Within optB88-vdW, tetragonal cesium rubidium bismuth oxide (CsRb2BiO4) in I-42m is found to have a computed Eg^dir of 1.615 eV.